DFT results

We ran r2SCANh on Ca7PdGa16Se16S16 (space group P2) and found that its theoretical E<sub>g</sub> is 1.99 eV.
When Cs2InBTe5 (space group P1) is calculated with r2SCAN+rVV10, the shear modulus of elasticity is 7 GPa and the Young's modulus is 17 GPa.